Simulation summary

* Nb3V2W3 (Immm): SOGGA density of states within about 0.2 eV of the Fermi level 0.866 states/eV per atom
* orthorhombic Sc₂AlN₃ (Cmc2₁, no. 36): PBEsol density 3.628 g/cm³, mean distance to the nearest neighbour 1.964 Å, lattice constant a 10.65 Å, lattice constant b 6.136 Å, lattice constant c 4.453 Å, mean distance from the Sc site to its 4 nearest neighbours 2.137 Å
* chalcopyrite MgGeP₂: MGGAC hole mass (harmonic mean over directions) 0.372 m_e, median energy of the optical transitions 5.423 eV
* MoCo3Si5 (P3m1): PBEsol+DMFT largest lasting moment of a d shell in the paramagnet 0.019 μB, largest instantaneous moment of a d shell 1.746 μB, mass enhancement of the quasiparticles 1.122